{"formula": "LuAl3", "sg": "P63/mmc", "case": "(0001) surface, 6.9 Å film", "xc": "DFT-PBEsol", "specific surface energy [J/m²]": 1.34}